Compound  Case  Theory  Remark  Isotropic ²⁷Al hyperfine coupling a [MHz]  Axial ²⁷Al hyperfine coupling b (A∥ = a + 2b) [MHz]
aluminum nitride (AlN)  substitutional hafnium impurity at the aluminum site next to a substitutional hafnium impurity at the aluminum site, charge 0, spin 1, about Cs symmetry, nucleus: Al with 4 N at 1.84 to 1.90 Å, 3.19 Å from the atom with the most spin, mean of 2 alike  DD-PBE0 on HSE06 geometries  the ground state is unsure; the isotropic part lacks core polarization  22.2  1.31